Calculated properties

Calculations on bismuth indate in R3̄ with r²SCAN+rVV10 yield a magnetic moment of 0.0 μB/atom. With r2SCAN, we obtain for CsCuO2 in Cmcm a density of 4.33 g/cm³, an energy above competing phases of -81 meV/atom and a cohesive energy of 3.71 eV/atom. Calculations on KRh₂SbTe₃ in Pm with r2SCAN yield a volume of 31 Å³/atom. With PBE, we obtain for Fe₁₀Zn₃Al₃C₂ in Pmm2 a magnetic moment of 0.8 μB/atom. With HSE06, we obtain for TlIn(CN2)2 in I-42d a theoretical band gap of 3.8 eV. Calculations on Cu2GeSe3 in R3 with r2SCAN yield a magnetic moment of 0.0 μB/atom. With r2SCAN, we obtain for YCuGa in Pnma a bulk modulus of 88 GPa. With optB86b-vdW, we obtain for KCaAs in P63/mmc a theoretical least direct gap of 0.92 eV. Calculations on Sn₃Ir₂Te₃ in R3̄ with r2SCAN yield a magnetic moment of 0.0 μB/atom. Calculations on Ta5Ni2OsSe2 in P4mm with r²SCAN+rVV10 yield a density of 13.56 g/cm³, an energy above competing phases of 171 meV/atom, a cohesive energy of 6.91 eV/atom and a states at Fermi level of 0.83 per eV per atom. Calculations on Mg4Mn2HfO8 in I4/mmm with r²SCAN+U yield a magnetic moment of 0.0 μB/atom. Calculations on PbFe3Te3 in P21/m with r2SCAN yield a volume of 23 Å³/atom. With r2SCAN, we obtain for NaMn₂AsS in Amm2 a magnetic moment of 0.0 μB/atom. Calculations on ordered Cs₀.₅K₀.₅SCN in P1 with r2SCAN yield a volume of 25 Å³/atom. Calculations on Li₃Ni₃In₂ in Pn3̄m with r2SCAN yield a magnetic moment of 0.0 μB/atom. Calculations on LiCuFe₂Se₄ in P4̄2m with r2SCAN yield a density of 4.57 g/cm³ and a cohesive energy of 3.70 eV/atom.